Computed values

According to r2SCAN, a (100) slab of As7Be8EuNa7O32Si (#1) (remark: may be polar) has a surface energy σ of 0.7 J/m^2. According to r2SCAN, AlAuO5Y2 (#157) has an atomic volume of 14 Å³ per atom. At the HSEsol level, As32Cd16Ge15Pb (#81) shows an atomic volume of 25 Å³ per atom. According to r2SCAN, the (210) surface of NiGaSn (Cmce) (no spin) has a surface energy σ of 0.8 J/m^2. At the r2SCAN level, CaYNi4Si4 (P4mm) shows a volumetric mass density of 5.35 g/cm^3, an energy above the lowest-energy combination of other phases of 14 meV per atom, a cohesive energy of the solid of 5.10 eV atom⁻¹ and an electronic DOS g(EF) of 0.47 per eV per atom. At the HSE06 level, Sr3BiI3 (Pm-3m) shows a calculated minimum direct energy gap of 1.85 eV and a calculated band gap with SOC of 1.34 eV. At the r2SCAN level, a (110) slab of CoLi7O16 (#12) shows a surface energy σ of 0.6 J/m^2. According to r2SCAN, a (001) slab of InN6P3 (#122) (remark: may be polar) has a surface energy σ of 2.0 J/m^2. At the PBEsol level, a (001) slab of GeTiY (#129) shows a surface energy σ of 0.8 J/m^2. At the r2SCAN level, a (010) slab of Al12CdO24Sn5 (#6) shows a surface energy σ of 0.9 J/m^2. According to r2SCAN, PtMoN2 (P-6m2) (remark: the magnetic order is undecided) has a maximum local magnetic moment of 0.15 μB, a Js of 0.10 T, a Fermi-level spin polarization magnitude of 27 % and a ferromagnetic stabilization energy relative to the lowest competing magnetic order of 4 meV per magnetic atom. According to r2SCAN, Al7C7LaNaY (#156) has an incompressibility of 124 GPa.